DFT results

At the MS-PBEl level, ErO₉Y₅ (P31m, trigonal) (middle pair) shows a cell spin magnetic moment of 6 μB and a maximum spin magnetic moment on a single atom of 2.892 μB.